DFT results

CaFeOSe (space group Pnma) by r²SCAN => field gradient Vzz (O) 2.65 ×10²¹ V/m², field gradient's asymmetry (O) 0.48, quadrupole coupling size (O) 1.64 MHz, highest NQR line (O) 0.473 MHz, field gradient Vzz (Se) -4.06 ×10²¹ V/m², field gradient's asymmetry (Se) 0.11